Computed values

Task: estimate the r2SCAN meta-GGA result for Ti2Ni2Ga (Immm).
Answer: principal component of the electric field gradient at the titanium site -0.60 ×10²¹ V/m², Ti quadrupolar asymmetry parameter η$_{Q}$ 0.16, magnitude of C$_{Q}$(Ti) 3.60 MHz, max. NQR freq. (Ti) 0.770 MHz, principal component of the electric field gradient at the nickel site -4.90 ×10²¹ V/m² and Ni quadrupolar asymmetry parameter η$_{Q}$ 0.95

Q: What does r2SCAN meta-GGA give for NbRhPdCu (I-4m2, tetragonal)?
A: The principal component of the electric field gradient at the niobium site is -2.00 ×10²¹ V/m², the Nb quadrupolar asymmetry parameter η$_{Q}$ is 0.00, the magnitude of C$_{Q}$(Nb) is 15.5 MHz, the max. NQR freq. (Nb) is 2.58 MHz, the principal component of the electric field gradient at the rhodium site is 1.74 ×10²¹ V/m² and the Rh quadrupolar asymmetry parameter η$_{Q}$ is 0.00.

Q: What does r2SCAN meta-GGA give for Zr$_{6}$MoPd (I4/mmm, tetragonal)?
A: The principal component of the electric field gradient at the molybdenum site is -5.91 ×10²¹ V/m², the Mo quadrupolar asymmetry parameter η$_{Q}$ is 0.00, the magnitude of C$_{Q}$(Mo) is 3.15 MHz, the max. NQR freq. (Mo) is 0.944 MHz, the principal component of the electric field gradient at the palladium site is 3.64 ×10²¹ V/m² and the Pd quadrupolar asymmetry parameter η$_{Q}$ is 0.00.

Q: What does r²SCAN+rVV10 give for Ca$_{2}$La$_{4}$Sb$_{3}$O$_{2}$ (I4/mmm, tetragonal)?
A: The principal component of the electric field gradient at the calcium site is -4.45 ×10²¹ V/m², the Ca quadrupolar asymmetry parameter η$_{Q}$ is 0.00, the magnitude of C$_{Q}$(Ca) is 4.39 MHz, the max. NQR freq. (Ca) is 0.941 MHz, the principal component of the electric field gradient at the lanthanum site is -10.2 ×10²¹ V/m² and the La quadrupolar asymmetry parameter η$_{Q}$ is 0.59.

Q: What does r2SCAN meta-GGA give for SrAuGa2Ge (Imm2)?
A: The principal component of the electric field gradient at the strontium site is 3.10 ×10²¹ V/m², the Sr quadrupolar asymmetry parameter η$_{Q}$ is 0.01, the magnitude of C$_{Q}$(Sr) is 22.8 MHz, the max. NQR freq. (Sr) is 3.81 MHz, the principal component of the electric field gradient at the germanium site is -7.37 ×10²¹ V/m² and the Ge quadrupolar asymmetry parameter η$_{Q}$ is 0.14.

Task: estimate the r2SCAN meta-GGA result for Sc$_{4}$NiZn$_{2}$Ga (R-3m, rhombohedral).
Answer: principal component of the electric field gradient at the nickel site 1.48 ×10²¹ V/m², Ni quadrupolar asymmetry parameter η$_{Q}$ 0.00, magnitude of C$_{Q}$(Ni) 5.79 MHz, max. NQR freq. (Ni) 2.89 MHz, principal component of the electric field gradient at the zinc site 0.70 ×10²¹ V/m² and Zn quadrupolar asymmetry parameter η$_{Q}$ 0.00

Task: estimate the r2SCAN meta-GGA result for CaMg$_{11}$Al (C2/m, monoclinic).
Answer: principal component of the electric field gradient at the calcium site 0.67 ×10²¹ V/m², Ca quadrupolar asymmetry parameter η$_{Q}$ 0.58, magnitude of C$_{Q}$(Ca) 0.662 MHz, max. NQR freq. (Ca) 0.137 MHz, principal component of the electric field gradient at the aluminum site -0.87 ×10²¹ V/m² and Al quadrupolar asymmetry parameter η$_{Q}$ 0.22

Task: estimate the r2SCAN meta-GGA result for Cu6AuGe2 (Immm).
Answer: principal component of the electric field gradient at the germanium site 7.78 ×10²¹ V/m², Ge quadrupolar asymmetry parameter η$_{Q}$ 0.29, magnitude of C$_{Q}$(Ge) 36.9 MHz and max. NQR freq. (Ge) 6.10 MHz

Q: What does r2SCAN meta-GGA give for Ba$_{2}$FeScAsO$_{3}$ (P4/nmm, tetragonal)?
A: The principal component of the electric field gradient at the arsenic site is 1.46 ×10²¹ V/m², the As quadrupolar asymmetry parameter η$_{Q}$ is 0.05, the magnitude of C$_{Q}$(As) is 11.0 MHz and the max. NQR freq. (As) is 5.48 MHz.

Q: What does r²SCAN+rVV10 give for C18H18ClFeN (P-1)?
A: The principal component of the electric field gradient at the chlorine site is 34.1 ×10²¹ V/m², the Cl quadrupolar asymmetry parameter η$_{Q}$ is 0.11, the magnitude of C$_{Q}$(Cl) is 67.4 MHz and the max. NQR freq. (Cl) is 33.8 MHz.

Task: estimate the r2SCAN meta-GGA result for YRhBi (P-62m, hexagonal).
Answer: principal component of the electric field gradient at the yttrium site -2.42 ×10²¹ V/m², Y quadrupolar asymmetry parameter η$_{Q}$ 0.67, principal component of the electric field gradient at the bismuth site 20.6 ×10²¹ V/m², Bi quadrupolar asymmetry parameter η$_{Q}$ 0.80, magnitude of C$_{Q}$(Bi) 210 MHz and max. NQR freq. (Bi) 33.2 MHz

Task: estimate the r2SCAN meta-GGA result for YScCTe (P-6m2, hexagonal).
Answer: principal component of the electric field gradient at the yttrium site 1.78 ×10²¹ V/m², Y quadrupolar asymmetry parameter η$_{Q}$ 0.00, principal component of the electric field gradient at the scandium site 0.62 ×10²¹ V/m², Sc quadrupolar asymmetry parameter η$_{Q}$ 0.00, magnitude of C$_{Q}$(Sc) 3.30 MHz and max. NQR freq. (Sc) 0.706 MHz

Task: estimate the r2SCAN meta-GGA result for Ba$_{3}$Pd$_{3}$Ge (Cmcm, orthorhombic).
Answer: principal component of the electric field gradient at the germanium site -2.79 ×10²¹ V/m², Ge quadrupolar asymmetry parameter η$_{Q}$ 0.68, magnitude of C$_{Q}$(Ge) 13.2 MHz and max. NQR freq. (Ge) 2.12 MHz

Q: What does r²SCAN+rVV10 give for La$_{2}$Te$_{2}$S (Cmc2$_{1}$, orthorhombic)?
A: The principal component of the electric field gradient at the sulfur site is -1.80 ×10²¹ V/m², the S quadrupolar asymmetry parameter η$_{Q}$ is 0.22, the magnitude of C$_{Q}$(S) is 3.03 MHz and the max. NQR freq. (S) is 1.52 MHz.

Task: estimate the r2SCAN meta-GGA result for Mg2Ir3Ge2 (R-3m).
Answer: principal component of the electric field gradient at the magnesium site -1.39 ×10²¹ V/m², Mg quadrupolar asymmetry parameter η$_{Q}$ 0.00, magnitude of C$_{Q}$(Mg) 6.69 MHz, max. NQR freq. (Mg) 2.01 MHz, principal component of the electric field gradient at the germanium site 9.62 ×10²¹ V/m² and Ge quadrupolar asymmetry parameter η$_{Q}$ 0.00

Task: estimate the r2SCAN meta-GGA result for URh6In (P4/mmm).
Answer: principal component of the electric field gradient at the indium site 2.77 ×10²¹ V/m², In quadrupolar asymmetry parameter η$_{Q}$ 0.00, magnitude of C$_{Q}$(In) 51.7 MHz and max. NQR freq. (In) 8.62 MHz